Calculated properties

The hydrogen-boron pair (H_i–B_N) in h-BN (space group P6_3/mmc) (at the measured lattice, charge 0, Cs symmetry, atom: the defect's H, with 2 B as neighbours) was studied in DFT-r2SCAN, where its bond angle θ(B-H-B) equals 80 deg.